a (101̄0)-oriented Cu₂Zn₃SiS₆ surface [P31m] (slab: large) was studied in the study of adsorption in HSE06 (starting from r²SCAN's structures), where its adsorption energy of CO by HSE06 equals -0.47 eV.
The (11-20) surface of HgCdS2 [P3m1] was studied in the study of adsorption in HSE06 (starting from r²SCAN+rVV10's structures), where its adsorption energy of CO by HSE06 equals -0.17 eV.
a (011̄2)-oriented delafossite copper gallium oxide surface [R3̄m] (slab: large) was studied in the study of adsorption in HSE06 (starting from r²SCAN's structures), where its adsorption energy of CO by HSE06 equals -0.16 eV.
Within the study of adsorption in HSE06 (starting from r²SCAN+rVV10's structures), the (011) surface plane of cesium lithium hafnium selenide CsLiHfSe₃ [Cmcm] (slab: large) is found to have an adsorption energy of CO by HSE06 of -0.54 eV.
a (110)-oriented chalcopyrite silver aluminium sulfide surface (slab: large) was studied in the study of adsorption in HSE06 (starting from r²SCAN's structures), where its adsorption energy of CO by HSE06 equals -0.46 eV.
Within the study of adsorption in HSE06 (starting from r²SCAN's structures), a (110)-oriented chalcopyrite BeGeAs₂ surface (slab: large) is found to have an adsorption energy of CO by HSE06 of -0.69 eV.
The (111) surface of Lu2ZnSe4 [Fd-3m] (slab: large) was studied in the study of adsorption in HSE06 (starting from r²SCAN's structures), where its adsorption energy of CO by HSE06 equals -0.63 eV.
a (0001)-oriented Y₇Sb₃Se₆ surface [P3̄1m] (slab: large) was studied in the study of adsorption in HSE06 (starting from r²SCAN+rVV10's structures), where its adsorption energy of CO by HSE06 equals -0.50 eV.
Within the study of adsorption in HSE06 (starting from r²SCAN+rVV10's structures), a (110)-oriented AgMg₃PdVO₄(PO₄)₂ surface [C2/c] (slab: large) is found to have an adsorption energy of CO by HSE06 of -0.87 eV.
Within the study of adsorption in HSE06 (starting from r²SCAN's structures), a (101̄2)-oriented MnAs₂O₆ surface [P3̄1m] (slab: large) is found to have an adsorption energy of CO by HSE06 of -0.41 eV.
Within the study of adsorption in HSE06 (starting from r²SCAN's structures), the (100) surface plane of barium zinc phosphide Ba₂ZnP₂ [Ibam] is found to have an adsorption energy of CO by HSE06 of -0.23 eV.
The (110) surface of AgCuZnSiS4 [I-4] (slab: large) was studied in the study of adsorption in HSE06 (starting from r²SCAN's structures), where its adsorption energy of CO by HSE06 equals -0.38 eV.
a (001)-oriented SrCa₂GeI₂ surface [C2] (slab: large) was studied in the study of adsorption in HSE06 (starting from r²SCAN+rVV10's structures), where its adsorption energy of CO by HSE06 equals -0.60 eV.
Within the study of adsorption in HSE06 (starting from r²SCAN+rVV10's structures), the (001) surface of Ge4Se3S [P-1] is found to have an adsorption energy of CO by HSE06 of 0.00 eV.
a (101̄)-oriented vanadium(III) sulfide surface [P2₁/m] was studied in the study of adsorption in HSE06 (starting from r²SCAN's structures), where its adsorption energy of CO by HSE06 equals -0.63 eV.
The (001) surface of PdPt3Sn4S4 [P-1] was studied in the study of adsorption in HSE06 (starting from r²SCAN+rVV10's structures), where its adsorption energy of CO by HSE06 equals -0.87 eV.
Within the study of adsorption in HSE06 (starting from r²SCAN+rVV10's structures), a (001)-oriented cobalt phosphoselenide surface [Pbca] (slab: large) is found to have an adsorption energy of CO by HSE06 of -1.25 eV.
The (012) surface plane of nickel palladium germanide NiPd₃Ge₄ [P2₁/m] was studied in the study of adsorption in HSE06 (starting from r²SCAN's structures), where its adsorption energy of CO by HSE06 equals -0.89 eV.
Within the study of adsorption in HSE06 (starting from r²SCAN's structures), the (100) surface plane of sodium copper arsenide Na₂CuAs [Cmcm] is found to have an adsorption energy of CO by HSE06 of -0.12 eV.
The (010) surface plane of palladium platinum tin sulfide PdPt₂Sn₃S₃ [Pca2₁] (slab: large) was studied in the study of adsorption in HSE06 (starting from r²SCAN+rVV10's structures), where its adsorption energy of CO by HSE06 equals -0.64 eV.
Within the study of adsorption in HSE06 (starting from r²SCAN+rVV10's structures), the (101) surface plane of lanthanum palladium thorium telluride La₄Pd₂ThTe₈ [P2₁] (slab: large) is found to have an adsorption energy of CO by HSE06 of -0.80 eV.
Within the study of adsorption in HSE06 (starting from r²SCAN's structures), a (100)-oriented silver iron sulfide surface [Pna2₁] (slab: large) is found to have an adsorption energy of CO by HSE06 of -0.24 eV.
a (100)-oriented Co₄Sc₃Cr₂V₃O₁₆ surface [P2₁] was studied in the study of adsorption in HSE06 (starting from r²SCAN's structures), where its adsorption energy of CO by HSE06 equals -1.26 eV.
a (010)-oriented beta-zinc molybdate surface (slab: large) was studied in the study of adsorption in HSE06 (starting from r²SCAN+rVV10's structures), where its adsorption energy of CO by HSE06 equals -0.18 eV.
Within the study of adsorption in HSE06 (starting from r²SCAN's structures), a (101̄0)-oriented ordered AgGa₀.₅Al₀.₅O₂ surface [P3̄m1] (slab: large) is found to have an adsorption energy of CO by HSE06 of -0.37 eV.
Within the study of adsorption in HSE06 (starting from r²SCAN's structures), the (101̄0) surface plane of barium niobium vanadium oxide Ba₃Nb₂VO₉ [P6₃mc] is found to have an adsorption energy of CO by HSE06 of -1.02 eV.
a (102̄)-oriented Ni₅OF₈ surface [P1̄] (slab: large) was studied in the study of adsorption in HSE06 (starting from r²SCAN's structures), where its adsorption energy of CO by HSE06 equals -0.80 eV.
Within the study of adsorption in HSE06 (starting from r²SCAN's structures), the (010) surface of AgScHfSe4 [Pm] is found to have an adsorption energy of CO by HSE06 of -0.52 eV.
Within the study of adsorption in HSE06 (starting from r²SCAN+rVV10's structures), the (010) surface plane of magnesium hafnium sulfide Mg₂HfS₄ [Cmmm] (slab: large) is found to have an adsorption energy of CO by HSE06 of -0.50 eV.
a (111)-oriented monoclinic magnesium nickel hydride surface (slab: large) was studied in the study of adsorption in HSE06 (starting from r²SCAN's structures), where its adsorption energy of CO by HSE06 equals -0.35 eV.
The (001) surface plane of barium strontium indium oxide Ba₂SrIn₂O₆ [I4/mmm] (slab: large) was studied in the study of adsorption in HSE06 (starting from r²SCAN's structures), where its adsorption energy of CO by HSE06 equals -0.63 eV.
Within the study of adsorption in HSE06 (starting from r²SCAN's structures), the (001) surface plane of tantalum ruthenium gallium germanide Ta₃Ru₁₂Ga₁₀Ge [Amm2] is found to have an adsorption energy of CO by HSE06 of -0.40 eV.